ZrSSe (space group Imma) (on the lattice of SnSSe) was studied in GGA-PBEsol (remark: doubtful: the gap is so narrow that the bands may be crossed or inverted), where its calculated Eg equals 0.08 eV. Experimentally, ZrSSe (P-3m1) has a band gap of 1.46 eV (single crystal, n-type, approximate). Ti₄CN₃ (space group Pm3̄m) was studied in RPBE, where its E_form equals -1.41 eV per atom. GaIn₂P₃ (space group Cm) was studied in MACE-MPA-0 (machine-learned potential), where its volume per atom equals 24.7 A^3/atom. Within GGA-PBEsol, LaFeGa2O6 (space group I-42m) is found to have a me* of 1.71 m_0.